rev-vdW-DF2 predicts that the surface reaction CH3O(a) → HCHO(a) + H(a) on the N termination of ε-TaN(10-11) has a breaking C-H bond distance at the TS of 1.43 angstrom, a magnitude of the TS imaginary frequency with the slab atoms held fixed of 969 1/cm, a q_Bader(ads) at the TS of -0.92 e and a ZPE correction to E_a,fwd of -0.15 eV.
transition-state theory on RPBE//r2SCAN+rVV10 gives the etch step (*N)2(*NH)SiH + HF(g) → (*N)2(*NH)SiF + H2(g) (HF replacing H) on β-phase Si3N4(0001) with 6.0 Si-H and 6.0 NH per square nanometre (1.50 nm² cell) (remark: r2SCAN+rVV10 missed its lab check on barriers) a log10(r/s⁻¹) for barrier crossing per vacant site from the gas at 1 Torr and 25 °C of -20.9, a log10(r/s⁻¹) for barrier crossing per vacant site from the gas at 1 Torr and 250 °C of -10.8 and a log10(r/s⁻¹) for barrier crossing per vacant site from the gas at 1 Torr and 600 °C of -5.3.
B3LYP-D4/C-PCM gives the aqueous cleavage of the Si-N bond of Si(NHSiH3)(NH2)2-NH2 (a cluster model of silicon nitride) by HO2⁻ (keeping its O-O bond) (3 further explicit waters, etchant at 1 mol/L, associative path) (remark: this method missed its lab check; ωB97M-V's Si-N barriers are far below those from measured etch rates) a Gibbs energy change at 25 °C on going from the structure at the foot of the ωB97M-V barrier to the one at its top of 47.9 kJ/mol.
r2SCAN+rVV10 predicts that the band of the symmetric Hf-Cl stretch of Cl bonded to Hf and Rh (one mode per cell) at the reacting site after the step HfCl4 → HfCl3* + Cl* on bare (111)-oriented Rh (1.0 nm² cell) (remark: noisy force constants; the product may have lower forms) has a Cartesian interatomic force constant along the bond of 9.6 eV/Å².
r2SCAN ΔSCF gives an added O atom (bonded to 3 Zr at 2.08 to 2.10 Å; 4.3 Å into the monoclinic ZrO2(010) from the electrode's outer plane) at interstitial O (4.3 Å into the monoclinic ZrO2(010) from the electrode's outer plane) in a stack of stack of ZrO2 (monoclinic, (010) orientation) between TiN(001) electrodes with its oxygen content raised by 5.5 atoms/nm² (remark: atoms' shifts narrowly missed their lab check; one small model of the interface; includes a wider rearrangement of the stack; the shift's zero is unsure by a few tenths of an eV) an O 1s core-level shift relative to the mean binding energy 3 to 5.5 Å from the metal in defect-free monoclinic ZrO2(010) of -0.05 eV.
HSE06 on r2SCAN geometries predicts that an In atom (neighbours O at 2.06, 2.09, 2.21, 2.36 and 2.41 Å; H at 1.86 Å; nearest metal Zn at 3.11 Å; 1.86 Å from the defect) at interstitial H (charge -1; as H on metal; nearest metals In at 1.9 Å, In at 2.5 Å, In at 2.5 Å, Zn at 2.5 Å and Ga at 2.7 Å) in amorphous phase of In-Ga-Zn-O with 2:1:3 cation stoichiometry (remark: such values missed their lab check, which had only other elements; a learned potential made the glass; usually not the lowest form at this charge) has an indium-115 quadrupolar coupling C_Q of 356 MHz and a quadrupole asymmetry parameter η of 0.51.
ωB97X-D3(BJ) gives the gas-phase ligand exchange Mo(CH2CHCH2)Cp(CO)2 + SiH3N(CH3)2 → Mo(N(CH3)2)Cp(CO)2 + SiH3CH2CHCH2 a length of the reacting Mo–C bond in the first reactant of 2.20 angstrom, a Mo-C Mayer BO (reacting bond, reactant 1) of 1.98, a Mo partial charge in the first reactant (Hirshfeld scheme) of 0.38 e, a Si–N interatomic distance for the bond undergoing reaction in the second reactant of 1.72 angstrom, a MBO of the reacting Si–N bond in reactant 2 of 1.11 and a charge on the silicon centre in the second reactant by Hirshfeld partitioning of 0.34 e.
r2SCAN+rVV10 gives the perovskite phase of LaLuO3 ((111) film at +2% biaxial strain, space group P21/c, pseudocubic axes a ≤ b ≤ c) (remark: not checked against measurements) a unit cell parameter a of 4.160 angstrom, a lattice parameter b of 4.160 angstrom, a lattice constant c of 4.211 angstrom, a V/f.u. of 72.78 Å^3, an average bond angle at the anions bridging octahedra of 142.9 ° and a maximum deviation of the cell angles from 90° of 2.0 °.
r2SCAN meta-GGA gives an Ir_{Si} center in nickel disilicide in Fm-3m, cubic (rich limits set by the pure elements or spontaneous vacancies, ignoring other compounds) (remark: not checked against measurements; may not be converged with the cell's size) an Ir impurity formation energy in the Ni-rich limit, referenced to bulk Ir of -1.16 eV and an Ir impurity formation energy in the Si-rich limit, referenced to bulk Ir of -0.99 eV.
LAK ΔSCF on r2SCAN geometries predicts that the nearest metal to an H on metal at an O vacancy holding one H (charge +1) in amorphous phase of In-Ga-Zn-O with 1:1:2 cation stoichiometry (remark: not checked against measurements; a learned potential made the glass; without the cell's charged background, about 0.2 eV higher per unit of positive charge; some sites include a lasting rearrangement of the glass) has a Ga 2p binding energy minus its mean value in the defect-free film (averaged over 9 Ga sites) of 0.30 eV, a Ga 2p binding energy minus its mean value in the defect-free film (minimum over 9 Ga sites) of 0.03 eV, a Ga 2p core-level binding energy shift relative to the Ga average in the defect-free film (maximum over 9 sites where the atom is Ga) of 0.60 eV, a Zn 2p binding energy minus its mean value in the defect-free film (averaged over 12 Zn sites) of 0.29 eV, a Zn 2p binding energy minus its mean value in the defect-free film (minimum over 12 Zn sites) of -0.38 eV and a Zn 2p core-level binding energy shift relative to the Zn average in the defect-free film (maximum over 12 sites where the atom is Zn) of 0.54 eV.
ωB97X-D3(BJ) gives the gas-phase protolysis SiF3CH3 + HF → SiF4 + CH4 a reaction entropy change ΔS at 298 K and a pressure of 1 bar of -18.3 J/(mol K) and a vibrational zero-point term in Δ_rH of 4.4 kJ/mol.
r2SCAN+rVV10 gives single-layer α-In2Se3-structured Al2Se2Te with atomic planes Se/Al/Te/Al/Se from the bottom up (in a form with sixfold metals and the middle anion centred (AbCaB), on the polar form's lattice) (remark: not checked against measurements; the gap closes away from the polar form, so it's sensitive to the k-mesh) a relative energy (polar phase set to zero) of 92.94 meV per 5-atom cell.
r2SCAN meta-GGA predicts that an O atom (bonded to 2 In and 2 Ga; 3.88 Å from the defect) at an O vacancy (charge +2; the missing O was bonded to 2 Ga and 1 Zn; nearest metals Ga at 2.0 Å, Zn at 2.2 Å, Ga at 2.2 Å, Ga at 2.9 Å and Ga at 2.9 Å) in amorphous phase of In-Ga-Zn-O with 1:3:2 cation stoichiometry (remark: such values missed their lab check; a learned potential made the glass) has a ¹⁷O C_Q of -2.67 MHz and a quadrupole asymmetry parameter η of 0.71.
binary-encounter-Bethe (BEB) theory on G0W0 levels//ωB97X-D3(BJ) predicts that gaseous RhO2 (name: rhodium dioxide) (remark: not checked against measurements) has an electron-impact ionization rate constant (Maxwellian EEDF, T_e = 2 eV) of 1.3e-16 m³/s, an electron-impact ionization rate constant (Maxwellian EEDF, T_e = 3 eV) of 1.2e-15 m³/s, an electron-impact ionization rate constant (Maxwellian EEDF, T_e = 5 eV) of 9e-15 m³/s and an electron-impact ionization rate constant (Maxwellian EEDF, T_e = 10 eV) of 5e-14 m³/s.
transition-state theory on rev-vdW-DF2//r2SCAN+rVV10 predicts that the reaction H(g) + SiH2Cl* → SiH2* + HCl(g) (abstraction by a radical) at a surface Si atom on 4H-SiC (0001) surface with the remaining sites H-covered (a neighbouring Si bears H, 0.98 nm² cell) (remark: r2SCAN+rVV10 missed its lab check on barriers) has a log10(rate/s⁻¹) per free site from the gas at 1 Torr, 1100 °C of 5.0, a log10(rate/s⁻¹) per free site from the gas at 1 Torr, 1350 °C of 5.1 and a log10(rate/s⁻¹) per free site from the gas at 1 Torr, 1600 °C of 5.2.
LAK on r2SCAN geometries gives an O atom (bonded to 3 In at 2.06 to 2.22 Å) in amorphous In-Zn oxide (In:Zn = 5:1) (defect-free, quenched sample 7) (remark: such values missed their lab check; a learned potential made the glass) a ¹⁷O C_Q of 4.10 MHz.